Calculated properties

We ran r2SCAN meta-GGA on YWN3 (P21/m, #11) and found that its a-axis length is 5.718 angstrom, its b is 3.631 angstrom, its c-axis lattice parameter is 7.922 angstrom, its ρ is 6.680 g/cm^3, its mean NN distance is 1.968 angstrom and its lattice angle β of the conventional cell is 107.9 degrees.

When FePtSi (P63/mmc, #194) is calculated with r2SCAN meta-GGA, the heat of formation is -0.36 eV per atom.

When CaZnO2 (Pmmn, #59) (+1.2% (001) biaxial strain) is calculated with HSE06@PBE, the calculated lowest direct bandgap is 4.495 eV.

When GeSi6C6Sn (R3m, #160) is calculated with optB88-vdW, the heat of formation is 0.17 eV per atom.

We ran DSH on In2Ge2O7 (P43212) and found that its calculated VBM–CBM gap is 5.08 eV. When In2Ge2O7 (C2/m) is measured, the band gap is 4.43 eV.

We ran PET-OMat-S (machine-learned potential) on Ge3SnSe2Te2 (P4mm, #99) (+0.8% [110] uniaxial strain) and found that its energy relative to the unstrained structure is 0.536 meV/atom and its σ (uniaxial, tension positive) is 0.835 GPa.

When Co8TiMn3Ga4 (Pm-3m, #221) is calculated with r2SCAN meta-GGA, the volume is 11.7 Å³ per atom.

We ran GGA-PBEsol on Ba3O (Cmme, #67) and found that its electronic DOS in a window of about ±0.2 eV centered on the Fermi energy is 1.225 states/eV per atom, its arithmetic mean of the Voigt and Reuss shear moduli is 5.27 GPa, its modulus of elasticity (Hill average) is 13.31 GPa, its isotropic Poisson ratio (VRH) is 0.263, its longitudinal wave speed cL in a polycrystal is 2.166 km/s and its shear sound speed (polycrystalline) is 1.228 km/s.

We ran r2SCAN meta-GGA on Zn3Al2S5Se (R3) and found that its volume is 21.2 Å³ per atom.

We ran OFR2 on VSi (P213, #198) and found that its heat of formation is -0.43 eV per atom.

We ran DFT-LDA on Sr2CuO2I (R-3m, #166) (-1.6% (0001) biaxial strain) and found that its calculated lowest direct bandgap is 2.540 eV.

When GeH3BrClF (Pnma, #62) is calculated with HSE06+D3(BJ), the calculated VBM–CBM gap is 4.03 eV.

We ran GGA-PBEsol on YNaO2 (P63/mmc, #194) (lattice parameters set to YAgO2 values) and found that its mean NN distance is 2.092 angstrom and its ⟨dNN⟩ (Na site, 2-fold coordination) is 2.037 angstrom.

When InGaSe2Te (Cm, #8) is calculated with rev-vdW-DF2, the heat of formation is -0.36 eV per atom.

When W2Ni6SiGe3 (I4mm) is calculated with r2SCAN meta-GGA, the volume is 12.3 Å³ per atom.

When La2Cu3Al4Ge (P-4m2, #115) is calculated with DFT-LDA (remark: doubtful: it includes the strain energy of another functional's geometry), the heat of formation is -0.45 eV per atom.

We ran GGA-PBEsol on TaP (P-6m2) and found that its volume is 15.5 Å³ per atom.

When YLuAu6 (Pmm2) is calculated with DFT-LDA, the electronic DOS in a window of about ±0.2 eV centered on the Fermi energy is 0.333 states/eV per atom.

When Sr4PBiSe (I4mm, #107) is calculated with MACE-MPA-0+D3(BJ) (machine-learned potential), the volume is 36.0 Å³ per atom.

We ran optB88-vdW on HfV2NiSi2 (R-3m, #166) (lattice parameters set to TiV2NiSi2 values) and found that its electronic DOS in a window of about ±0.2 eV centered on the Fermi energy is 0.987 states/eV per atom.

We ran GGA-PBEsol on Co2Cu3Fe3 (Pm) and found that its net magnetic moment μ is 1.33 Bohr magnetons per atom.

When D019 Mn3Ge (-0.75% [0001] uniaxial strain) is calculated with MACE-MPA-0 (machine-learned potential), the energy relative to the unstrained structure is 0.472 meV/atom and the σ (uniaxial, tension positive) is -1.712 GPa.

We ran DFT-LDA on PdNi3 (C2/m, #12) (nonmagnetic calculation) (remark: doubtful: it includes the strain energy of another functional's geometry) and found that its total energy relative to the FM-initialised calculation is 43.82 meV per Ni atom.

When Al4SiC4 (P63mc) (-3% biaxial strain in the (0001) plane, other dimensions held) is calculated with PET-OMAD-S+D3(BJ) (machine-learned potential), the energy relative to the unstrained structure is 32.79 meV/atom and the half-trace of the in-plane stress tensor (compression negative) is -17.18 GPa.